r2SCAN meta-GGA run on monoclinic Ti5N4 [C2/c] finished: density = 5.20 g/cm³, cohesive energy = 6.54 eV/atom, states at Fermi level = 0.361 per eV per atom
r2SCAN meta-GGA run on PbSnO3 [Ima2] finished: density = 9.12 g/cm³, cohesive energy = 4.49 eV/atom [experiment: PbSnO3 (phase not stated): density 8.1 g/cm³]
r²SCAN+rVV10 run on Bi12Se19 [R-3m] finished: density = 7.39 g/cm³, energy above competing phases = 46 meV/atom, cohesive energy = 3.02 eV/atom, states at Fermi level = 0.27 per eV per atom
HSE06 hybrid DFT run on triclinic Cs4Ag2VAsTe8 [P-1] finished: calculated band gap with spin-orbit coupling = 0.98 eV